Simulation summary

| Compound | Symmetry | Case | Method | Seebeck coefficient at 900 K (doping 1e+18 per cm³) [μV/K] | Seebeck coefficient at 900 K (doping 1e+19 per cm³) [μV/K] | Seebeck coefficient at 900 K (doping 1e+20 per cm³) [μV/K] | Seebeck coefficient at 900 K (doping 1e+21 per cm³) [μV/K] |
|---|---|---|---|---|---|---|---|
| Sn<sub>2</sub>BaIF<sub>5</sub> | No. 51 | holes in the valence band | HSE06 + SOC | 630 | 432 | 236 | 75 |